{"formula": "amorphous In-Zn oxide (In:Zn = 5:1)", "case": "O atom (neighbours In at 2.10 Å (which has 5 O), In at 2.17 Å (5 O), In at 2.27 Å (6 O), In at 2.34 Å (5 O); 2.79 Å from the defect) at an O vacancy with one H 3.6 Å away (charge 0; as H on metal; the missing O was bonded to 4 In; the metals nearest to the vacant site are In at 2.0 Å, In at 2.2 Å, In at 2.4 Å, In at 2.5 Å and In at 3.5 Å)", "xc": "r²SCAN", "remark": "not checked against measurements; a learned potential made the glass; it may ionize in a larger cell; this form is never the stable one in HSE06", "isotropic component of the ¹⁷O hyperfine tensor [MHz]": -38.0, "smallest-magnitude principal component of the oxygen-17 hyperfine interaction [MHz]": -31.2, "principal value of A(¹⁷O) with the second-largest magnitude [MHz]": -31.6, "¹⁷O hyperfine principal value (largest in magnitude) [MHz]": -51.1}
{"formula": "amorphous InGaZnO4", "case": "O atom (neighbours Ga at 1.81 Å (which has 3 O), Zn at 1.95 Å (4 O), In at 2.08 Å (6 O); 3.07 Å from the defect) at an O vacancy holding one H (charge 0; as H on metal; the missing O was bonded to 2 Ga and 1 Zn; nearest metals Ga at 1.7 Å, Ga at 1.8 Å, Zn at 2.0 Å, Zn at 3.8 Å and In at 3.8 Å)", "xc": "LAK on r2SCAN geometries", "remark": "not checked against measurements; a learned potential made the glass; it may ionize in a larger cell; this form is never the stable one in HSE06", "isotropic component of the ¹⁷O hyperfine tensor [MHz]": -31.3, "smallest-magnitude principal component of the oxygen-17 hyperfine interaction [MHz]": -22.7, "principal value of A(¹⁷O) with the second-largest magnitude [MHz]": -23.3, "¹⁷O hyperfine principal value (largest in magnitude) [MHz]": -48.1}
{"formula": "a-GaZnO (Ga:Zn = 2:1)", "case": "O atom (neighbours Ga at 1.92 Å (which has 4 O), Ga at 2.00 Å (4 O), Ga at 2.05 Å (5 O), Zn at 2.20 Å (4 O); 2.88 Å from the defect) at an O vacancy (charge +1; the missing O was bonded to 3 Ga; nearest metals Ga at 1.6 Å, Ga at 2.1 Å, Ga at 2.2 Å, Ga at 3.1 Å and Zn at 3.3 Å)", "xc": "HSE06 on r2SCAN geometries", "remark": "not checked against measurements; a learned potential made the glass; this form is never the stable one in HSE06", "isotropic component of the ¹⁷O hyperfine tensor [MHz]": -30.3, "smallest-magnitude principal component of the oxygen-17 hyperfine interaction [MHz]": -21.3, "principal value of A(¹⁷O) with the second-largest magnitude [MHz]": -21.3, "¹⁷O hyperfine principal value (largest in magnitude) [MHz]": -48.3}
{"formula": "amorphous indium gallium zinc oxide with an atomic ratio of In:Ga:Zn = 1:1:4", "case": "O atom (neighbours Zn at 1.90 Å (which has 4 O), Zn at 1.95 Å (4 O), Zn at 1.97 Å (4 O), Zn at 2.10 Å (4 O); 3.32 Å from the defect) at an O vacancy with one H 2.2 Å away (charge 0; as H on metal; the missing O was bonded to 4 Zn; the metals nearest to the vacant site are Zn at 1.5 Å, Zn at 2.3 Å, Zn at 2.9 Å, Zn at 3.1 Å and Zn at 3.2 Å)", "xc": "LAK on r2SCAN geometries", "remark": "not checked against measurements; a learned potential made the glass; it may ionize in a larger cell; this form is never the stable one in HSE06", "isotropic component of the ¹⁷O hyperfine tensor [MHz]": -45.8, "smallest-magnitude principal component of the oxygen-17 hyperfine interaction [MHz]": -39.4, "principal value of A(¹⁷O) with the second-largest magnitude [MHz]": -39.5, "¹⁷O hyperfine principal value (largest in magnitude) [MHz]": -58.3}